Simulation summary

[rev-vdW-DF2] CH3CHC(O)CHCHC* → CH2CHC(O)CHCHC* + H* on Rh(211) (remark: not checked against measurements): energy change of the surface reaction, each species adsorbed on its own = -0.39 eV
[r2SCAN+rVV10] Si(111) capped by a monolayer of Br, one on each topmost Si, etch step (*Si)2SiBr2 → the surface without it + SiBr2(g) (SiBr2 leaving; once the site has reacted with 1 HBr), lateral cell area of 1.15 nm² (remark: not checked against measurements; includes the strain of a crowded layer; other bonds change too): reaction energy with the adsorbed products as the final state = 0.38 eV
[r2SCAN on r2SCAN+rVV10 geometries] amorphous fluorinated silicon oxide (SiOF) with 7 at.% fluorine (simulation cell Si36F8O68), reaction Si-F + HBr → Si-Br + HF of one molecule with one Si-F bond, single representative site, d(Si–F) = 1.57 Å, attacked Si coordination: 1 F + 3 O, leaving F coordination: 1 Si (remark: the same calculation in r2SCAN+rVV10 missed its lab check on reaction energies; the glass is a bond-switching model): net reaction energy (zero at infinitely separated molecule and glass, byproduct evolved as free gas, exothermic negative) = 0.96 eV
[rev-vdW-DF2//r2SCAN+rVV10] amorphous MoO3 with 4.1 OH per nm² (a model of molybdenum's native oxide), reaction C6H6N* + H2O → aniline + OH* at a full inhibitor layer of aniline (bound by aniline + OH* → C6H6N* + H2O; 2.7 per nm²), 1.46 nm² cell (remark: r2SCAN+rVV10 missed its lab check on layers' densities and losses; one patch of a glass that a learned potential made): overall reaction energy, separated reactants to separated products = 0.16 eV
[RPBE//rev-vdW-DF2] surface reaction Ti(NH)Br3(ads) → Ti(HBr)NBr2(ads) on TiN(100) with N/Ti termination (remark: this method puts whole depositions too far uphill; a bond is so stretched that an adsorbate may be little more than its pieces): energy change of the surface reaction, each species adsorbed on its own = 2.18 eV
[rev-vdW-DF2//r2SCAN+rVV10] fluorinated m-ZrO2(-111), F areal density 18.0 × 10¹⁴ cm⁻², ligand transfer F* + HBr → Br* + HF, which hands Br to a top Zr atom (originally bonded to 5 F and 3 O), lateral cell area of 1.33 nm² (remark: not checked against measurements; the ligand ends on another atom; the starting site has a lower form; the surface is metastable, as it has a lower form): overall reaction energy, separated reactants to separated products = 0.38 eV
[rev-vdW-DF2] *Mo(NH3)F3 → *MoF3 + *NH3 on β-Mo2N(001) (Mo/N-terminated) (remark: this method puts whole depositions too far uphill; the program warned about an electronic state): energy change of the surface reaction, each species adsorbed on its own = -0.12 eV
[optB88-vdW//rev-vdW-DF2] the reaction cyclo[CH(SiI)CHCHCHCH]* → cyclo[CH(Si)CHCHCHCH]* + I* on Si-terminated CoSi2(111) (remark: not checked against measurements): energy change of the surface reaction, each species adsorbed on its own = -0.22 eV
[optB88-vdW//r2SCAN+rVV10] bare Ru(0001), reaction HfCl4 → HfCl3* + Cl* at a full inhibitor layer of diethyl sulfide (bound by Et2S → C2H5S* + C2H5*; 2.5 per nm²), less one molecule per cell,, 1.57 nm² cell (remark: not checked against measurements): reaction energy before product desorption, relative to the separated reactants = -2.55 eV
[ωB97M-V//r2SCAN+rVV10] amorphous SiO2 with 4.1 OH per 100 Å² of surface, reaction OH* + iPrOH → OiPr* + H2O (iPrOH = isopropanol), lateral cell area: 1.45 nm² (remark: not checked against measurements; one patch of a glass that a learned potential made; the gaseous product is hardly bound there; the slab has a lower form): reaction energy before product desorption, relative to the separated reactants = -0.21 eV
[RPBE//r2SCAN+rVV10] bare Ir(111) facet, reaction Ru(EtCp)2 → C14H17Ru* + H* (dissociative adsorption), 1.02 nm² slab cell (remark: not checked against measurements): reaction energy at the most stable site found, from separated reactants to product = 1.28 eV
[HSE06-D3(BJ)//r2SCAN+rVV10] amorphous HfO2 with 6.7 OH per 100 Å² of surface, reaction Hf(NMe2)4 → HfC8H24N4(H)* (in which the surface's O-H bond parts, with what it took from the surface in brackets; Hf(NMe2)4 = tetrakis(dimethylamido)hafnium) at a full inhibitor layer of methanethiol (bound by MeSH + OH* → CH3S* + H2O; 3.3 per nm²), lateral cell area: 1.19 nm² (remark: not checked against measurements; one patch of a glass that a learned potential made): reaction energy before product desorption, relative to the separated reactants = -1.82 eV
[rev-vdW-DF2] dissociation of adsorbed SiCl2N(CH3)2 into adsorbed N(CH3)2 and SiCl2 on Si-terminated ZrSi2(021) (lattice parameters c < a < b) (remark: not checked against measurements): energy change of the surface reaction, each species adsorbed on its own = -0.55 eV
[r2SCAN+rVV10] W (110), bare, reaction HfCl4 → HfCl3* + Cl* at a full inhibitor layer of ethanol (bound by EtOH → C2H5O* + ½ H2; 6.7 per nm²), lateral cell area: 1.48 nm² (remark: not checked against measurements; a product has no bond to the surface, and might desorb; includes a rearrangement of the surface; the inhibitors move aside, over an unknown barrier): reaction energy before product desorption, relative to the separated reactants = -1.21 eV
[rev-vdW-DF2] conversion of adsorbed NH3 and adsorbed fluorine into adsorbed NH2 and adsorbed HF on Co/Si-terminated CoSi(100) (remark: not checked against measurements): energy change of the surface reaction, each species adsorbed on its own = 1.15 eV
[optB88-vdW//r2SCAN+rVV10] Cu (111), bare, reaction Hf(OiPr)4 → C12H27HfO4* + H* (by C-H scission; Hf(OiPr)4 = tetraisopropoxohafnium), lateral cell area: 1.48 nm² (remark: not checked against measurements): reaction energy before product desorption, relative to the separated reactants = -0.97 eV
[RPBE//rev-vdW-DF2] reaction Mo(CH2CHCH2)Cp(CO)* → Mo(CH2CHCH2)(Cp)* + CO* on Mo(111) (remark: this method puts whole depositions too far uphill): energy change of the surface reaction, each species adsorbed on its own = -0.44 eV
[RPBE//rev-vdW-DF2] CCCCC* dissociation to CCC* + C2* on NiSi2(111)-Si (remark: not checked against measurements): energy change of the surface reaction, each species adsorbed on its own = 0.50 eV
[RPBE//rev-vdW-DF2] SiCl2N(CH3)2* dissociation to N(CH3)2* + SiCl2* on Si-terminated WSi2(112) (tetragonal phase) (remark: not checked against measurements): energy change of the surface reaction, each species adsorbed on its own = -0.22 eV
[RPBE//rev-vdW-DF2] reaction Ni(Cp)* → Ni* + (Cp)* on Ni-terminated δ-Ni2Si(100) (axes b < a < c) (remark: this method puts whole depositions too far uphill): energy change of the surface reaction, each species adsorbed on its own = 0.31 eV
[rev-vdW-DF2] the reaction HI* → H* + I* on Si-terminated tetragonal MoSi2(112) precovered with 14.5 O per nm², 1.24 nm² cell (remark: not checked against measurements; the surface itself rearranges; the layer has a lower arrangement that the search missed; may include a further rebuilding of the surface; the products may have a lower form, or attract): energy change of the surface reaction, each species adsorbed on its own = -1.56 eV
[rev-vdW-DF2] PF2* → PF* + F* on Co(0001) (remark: not checked against measurements): energy change of the surface reaction, each species adsorbed on its own = -0.10 eV
[rev-vdW-DF2] elementary step CH3CH2CH2CH* → CH3CH2CH2C* + H* at the Ni/Si-terminated (111) surface of NiSi (remark: not checked against measurements): energy change of the surface reaction, each species adsorbed on its own = 0.04 eV
[rev-vdW-DF2] SiCl2I2* dissociation into SiClI2* and Cl* on the Si-terminated C49-TiSi2(021) surface (a < c < b) (remark: not checked against measurements; the surface itself rearranges; an adsorbate has partly split): energy change of the surface reaction, each species adsorbed on its own = -1.52 eV